Computed values

compound & space group & case & theory & remark & result & experimental value \\
\hline
hexagonal FH$_{4}$N & - & carbon-on-nitrogen substitution (CN), substituted fraction x = 1/6 & GGA-PBE & - & total magnetic moment per cell 1 μB; maximum atom-resolved spin moment 0.259 μB & - \\
monoclinic C$_{3}$Hf$_{2}$V & C2/m & - & PET-OMat-S (machine-learned potential) & - & formation energy from the elements -0.7 eV/atom & - \\
monoclinic Br$_{4}$CoNi & C2/m & 2D sheet, 1-layer-thick film & rev-vdW-DF2 & - & work function φ 6.0 eV & - \\
orthorhombic MoO$_{8}$Sn$_{3}$ & Cmmm & - & GGA-PBEsol & - & a 6.690 Å; b lattice parameter 6.690 Å; c 6.459 Å & - \\
trigonal Co$_{2}$NiSi$_{6}$ & P-3m1 & - & GGA-PBEsol & - & a 3.773 Å; c 9.191 Å; crystallographic density D$_{x}$ 5.056 g/cm^3; nearest-neighbor distance averaged over all atoms 2.283 Å; shortest interatomic contact 2.263 Å & - \\
(101)-oriented CuAl2-type CrSb$_{2}$ surface & I4/mcm & film thickness 4.2 Å & r²SCAN & - & work function φ 4.0 eV & - \\
trigonal S$_{5}$TeZn$_{6}$ & P3m1 & copper-on-zinc substitution (CuZn) (site 2 of 6), substituted fraction x = 1/18 & GGA-PBE & - & ΔE$_{sub}$ 1.0 eV & - \\
(11-20)-oriented rhombohedral Cd$_{4}$MgSe$_{3}$Te$_{2}$ surface & R3m & film thickness 4.4 Å & GGA-PBEsol & - & ionization potential 5.7 eV & - \\
CNbTa & - & (11-20) slab, around 9 angstroms thick, outermost tantalum swapped out for hafnium & GGA-PBEsol & - & N(E) within ~0.2 eV of E$_{F}$ 0.539 states/eV per atom & - \\
orthorhombic N$_{2}$NbV & Pmm2 & - & GGA-PBE & - & a 2.776 Å; b lattice parameter 2.868 Å; c 4.939 Å & - \\
(100)-oriented orthorhombic As$_{4}$Ga$_{2}$In$_{3}$P surface & Imm2 & film thickness 8.4 Å & LDA & - & ionization potential 5.0 eV & - \\
monoclinic S$_{2}$SeZn$_{3}$ & Cm & neutral zinc interstitial (Zn$_{\mathrm{i}}$), +1.2% biaxial strain in the (11-20) plane (cubic {110}), 24-atom supercell, referenced to the pure elements & PET-OMAD-S+D3(BJ) (machine-learned potential) & - & defect formation energy 2.6 eV & - \\
orthorhombic GeO$_{8}$Si$_{3}$ & Immm & bismuth-on-silicon substitution (BiSi) (site 1 of 2), substituted fraction x = 1/9 & r²SCAN & doubtful & total magnetic moment per cell 0.333 μB; maximum atom-resolved spin moment 0.078 μB & - \\
NbS2 & P63/mmc & neutral N interstitial, 24-atom cell & PBE+D3(BJ) & - & largest displacement magnitude among host-lattice atoms 0.742 Å & - \\
ZnTe & F-43m & (110) surface, 8.7 Å film & PBE+D3(BJ) & - & E$_{vac}$ − E$_{CBM}$ 3.5 eV & ZnTe (cubic, F-43m): electron affinity 3.5 eV \\
monoclinic Bi$_{4}$S$_{5}$Se & Pm & 2D sheet, 1-layer-thick film & PBE+D3(BJ) & doubtful & E$_{vac}$ − E$_{CBM}$ 5.1 eV & - \\